According to DFT (LDA), a 2D sheet of O2 Pt1 (in the unit cell of SnO2) has a hole eff. mass (directional harmonic avg.) of 3.719 m0.
At the MS1 level, Au7 Cu1 Pd1 (P-31m) (remark: doubtful: it includes the strain energy of another functional's geometry) shows a heat of formation of -0.03 eV per atom.